Simulation summary

Compound  Space group  Functional  Remark  Formation energy from the elements [eV per atom]
CoInSn4  P4/mmm  DFT-LDA  -  0.00
CuInNiTi  F-43m  PET-OMat-S (machine-learned potential)  -  -0.26
AlBi3Ga3P  Pmm2  BEEF-vdW  -  -0.05
K2AlGaSe4  I-4  r²SCAN  -  -1.20
Sc4SnC2Se  P-6m2  HSE  -  -1.10
Ga4SSb2Sn  I-42m  r²SCAN  -  -0.25
S2Sb  C2/m  rVV10  -  -0.33
Ga3AlAsSb3  Pmm2  HSE  -  -0.31
AgBiBr6Fr2  Fm-3m  r²SCAN  -  -1.40
AsFr2P2  Fmmm  GGA-PBEsol  -  -0.40
As2B3Ga5N6  P3m1  HSE  -  -0.18
RuRhPt2Al4  P4mm  optB86b-vdW  doubtful: it includes the strain energy of another functional's geometry  -0.92
Cd3Zn3Se5Te  P3m1  PET-MAD-S 1.6 (machine-learned potential)  -  -0.75
Ag2CoCu  P4/mmm  optPBE-vdW  -  0.29
AgAs2CoPd2  P-4m2  HSE  doubtful  -0.13
Ca2CuRh3  R-3m  r²SCAN+rVV10  -  -0.38